Q: What does r2SCAN+rVV10 give for Na12O5Cl2 [I4/mmm]?
A: The enthalpy of formation is -1.43 eV per atom.

Task: estimate the Slack's formula on r2SCAN+rVV10's elastic constants result for K2CaSnTe4 [I-42m].
Answer: κ_lat at 300 K from Slack's equation 0.5 W/m-K

Q: What does r2SCAN+U give for VTcCl6 [R3]?
A: The calculated band-gap energy is 0.70 eV.

Task: estimate the r2SCAN+rVV10 result for Cs2NaTlF6 [Fm-3m].
Answer: enthalpy of formation -2.74 eV per atom

Q: What does G₀W₀@r2SCAN give for Zr5Ir5Bi3Sb2 [Imm2] (start: r²SCAN)?
A: The minimum direct G0W0 band gap (r2SCAN starting point) is 1.32 eV and the minimum direct gap minus fundamental gap from G0W0 on top of r2SCAN is 0.00 eV.

Q: What does r2SCAN meta-GGA give for CsBaInBr4 [Imma]?
A: The density is 3.36 g/cc, the energy relative to competing phases is 103 meV/atom and the cohesion energy is 3.30 eV per atom.

Task: estimate the HSEsol result for CsMgBi [P4/nmm].
Answer: volume 37.2 Å3/atom

Task: estimate the r2SCAN+U result for CoTeO4 [P21/c].
Answer: volume 11.2 Å3/atom